Simulation summary

optB88-vdW gives a neutral missing silicon atom (v(Si)) (site 1 of 2) in RuNi₃Si₈ (space group Fmmm) (24-atom supercell) a density of states within about 0.4 eV of the Fermi level of 0.318 states/eV per atom.
TASK predicts that Bi₄Sb₂S₂Te₇ (space group P1) has a calculated band gap of 0.8 eV.
HSE06 hybrid DFT gives a neutral missing sulfur atom (v(S)) (site 2 of 2) in BaSrCu₂S₂F₂ (space group P4mm) (32-atom supercell) a calculated widest gap near the Fermi level of 2.437 eV and a calculated gap between filled and empty levels of 2.437 eV.
r2SCAN meta-GGA predicts that a palladium atom occupying a ruthenium lattice site (Pd(Ru)) (site 1 of 2) in Hf₅Ru₃ (space group P4/mmm) (sublattice concentration 1/12) has a substitution energy of 0.1 eV.